Simulation summary

crystal & symmetry & system & functional & vacuum work function [eV] \\
\hline
AlPt₂MgCa & I4̄m2, #119 & (100) slab, 8.2 Å film & DFT-r2SCAN & 3.70 \\